DFT results

Ge1 Ni2 Pt1 (space group P4/mmm) by HSE06 hybrid DFT → calculated energy band gap 0.00 eV
Mg1 O6 Os1 Yb2 (space group R3̄) by r2SCAN meta-GGA → calculated energy band gap 0.09 eV
Cd1 Cl2 Fe2 I6 (space group P3̄) by HSE06 hybrid DFT → calculated energy band gap 2.09 eV
C₂H₁₀Cl₂N₂O (space group P2₁/c) by HSE06 hybrid DFT → calculated energy band gap 6.95 eV
Br4 Co1 K1 (space group Fddd) by r2SCAN+U+rVV10 → calculated energy band gap 1.26 eV
H9 Ra1 Tc1 (space group P6₃/mmc) by HSE06 hybrid DFT → calculated energy band gap 4.80 eV
Cl10 Cs3 S1 U2 (space group I4/mmm) by HSE06 hybrid DFT → calculated energy band gap 1.14 eV
Zr2NiGe2 (space group C2/m) by HSE06 hybrid DFT → calculated energy band gap 0.00 eV
Mg1 Nb2 S4 (space group Pnnm) by HSE06 hybrid DFT → calculated energy band gap 0.93 eV
H4 Li1 Na2 Rh1 (space group Cmcm) by HSE06 hybrid DFT → calculated energy band gap 1.45 eV
As2 Ge1 La4 S1 (space group P2/m) by HSE06 hybrid DFT → calculated energy band gap 0.00 eV
Ti4MoAu3 (space group P4/mmm) by r2SCAN meta-GGA → calculated energy band gap 0.00 eV
K3 Pm1 Pr2 Se6 (space group C2/m) by HSE06 hybrid DFT (remark: 4f levels left out) → calculated energy band gap 2.63 eV
In3 Se8 Y3 Zr1 (space group R3̄m) by HSE06 hybrid DFT → calculated energy band gap 0.51 eV
Lu1 O4 Pu2 (space group Fd3̄m) by HSE06 hybrid DFT → calculated energy band gap 0.14 eV
Cu3 S4 Sb1 (space group P4̄3m) by HSE06 hybrid DFT → calculated energy band gap 0.00 eV [expt.: Cu3 S4 Sb1 (famatinite, I-42m): band gap 0.74 eV (298 K)]
F6 Mo1 Tl1 (space group C2/m) by HSE06 hybrid DFT → calculated energy band gap 2.06 eV
Al4 Mg5 Pd4 (space group I4/m) by r2SCAN meta-GGA → calculated energy band gap 0.00 eV
F6 Mn1 Ni1 (space group R3̄) by GW (G0W0@r2SCAN) → calculated energy band gap 3.82 eV
Au2 F8 Ni1 (space group C2) by r2SCAN+U+rVV10 → calculated energy band gap 2.35 eV
C1 Te1 Ti3 (space group Cmcm) by r2SCAN meta-GGA → calculated energy band gap 0.00 eV
Cl6 Na1 Tl2 U1 (space group C2/m) by HSE06 hybrid DFT → calculated energy band gap 2.08 eV
Ac1 Na2 Se4 Tb1 (space group P2/m) by HSE06 hybrid DFT (remark: 4f levels left out) → calculated energy band gap 2.81 eV
Cs2 H4 O6 Te1 (space group C2/c) by HSE06 hybrid DFT → calculated energy band gap 4.79 eV
C₁₅H₁₃NO₃ (space group P1̄) by HSE06 hybrid DFT → calculated energy band gap 2.50 eV
Sc8BiSb5 (space group I-4) by r2SCAN meta-GGA → calculated energy band gap 0.00 eV
As1 Au2 Ba1 Bi1 (space group P2₁/m) by HSE06 hybrid DFT → calculated energy band gap 0.00 eV
F7 Sr1 Ta1 (space group P2₁/m) by HSE06 hybrid DFT → calculated energy band gap 7.89 eV
C12H15ClN2OS (space group P-1) by HSE06 hybrid DFT → calculated energy band gap 4.36 eV
Ca1 La1 Sb1 (space group I4/mmm) by r2SCAN+rVV10 → calculated energy band gap 0.00 eV
C₁₄H₁₇NO₅ (space group P2₁) by HSE06 hybrid DFT → calculated energy band gap 3.75 eV
P6 Pd4 Sr1 (space group C2/c) by HSE06 hybrid DFT → calculated energy band gap 0.33 eV